GaN(0001), with OH on three in four of the top Ga atoms and H2O on the rest, after adsorbing 7.6 HF per nm², 1.05 nm² cell by r2SCAN+rVV10 (remark: a rebuilt layer, which a real surface needn't reach; the polar slab has an unscreened field; the starting surface has a lower form) → mean Bader charge before the modification (lifted surface N bonded to 2 H of the added atoms) -1.66 e, mean Bader charge after the modification (lifted surface N bonded to 2 H of the added atoms) -1.19 e, mean length of the intact back bonds to Ga before the modification (lifted surface N bonded to 2 H of the added atoms) 1.945 Å, mean length of the intact back bonds to Ga after the modification (lifted surface N bonded to 2 H of the added atoms) 2.009 Å
H/Nb(110) with 3.3 H atoms nm⁻² adsorbed on the originally clean surface, 0.92 nm² cell by r2SCAN+rVV10 → mean Bader charge before the modification (surface Nb bonded to 1 H of the added atoms) -0.10 e, mean Bader charge after the modification (surface Nb bonded to 1 H of the added atoms) 0.11 e, mean length of the intact back bonds to Nb before the modification (surface Nb bonded to 1 H of the added atoms) 2.827 Å, mean length of the intact back bonds to Nb after the modification (surface Nb bonded to 1 H of the added atoms) 2.840 Å